Calculated properties

Within HSE06, CsRbBa2AsSb (space group P4mm) is found to have a mean atomic volume of 49.0 Å^3/atom.
Within HSE06, MgYPd5P2 (space group P4/mmm) is found to have a DOS near EF (about ±0.4 eV) of 0.182 states/eV per atom.